Simulation summary

crystal, space group, system, functional, surface energy [J/m^2]
Sn₃MgO₇ (-121), "P-1, #2", -, r2SCAN meta-GGA, 1.2
Ti6CN5, C2/m, (131) surface, r2SCAN meta-GGA, 1.6
Al₃Sr (11-24), "P6₃/mmc, #194", -, r2SCAN meta-GGA, 0.8
TiNb15Co16Ge12Si4, R3m, "(01-12) surface, no spin", r2SCAN meta-GGA, 2.7
Re₅W₃Zr₄ (0001), "R-3m, #166", -, r2SCAN meta-GGA, 3.0
Sr₃BaO₄ (310), "Pm-3m, #221", -, r2SCAN meta-GGA, 0.7
Bi₇PbNaSi₆O₂₄ (12-30), "P3, #143", -, r2SCAN meta-GGA, 0.7
Bi₂CuLa (111), "P4/nmm, #129", -, r2SCAN+rVV10, 0.9
Zr2ON2, C2/m, (20-1) surface, r2SCAN meta-GGA, 1.2
Nb₄O₅ (010), "Cmmm, #65", -, r2SCAN meta-GGA, 0.7
PtBa₂H₄ (116), "I4/mmm, #139", -, r2SCAN+rVV10, 0.7
Fe₁₂CN₂ (11-23), "P312, #149", -, r2SCAN meta-GGA, 2.1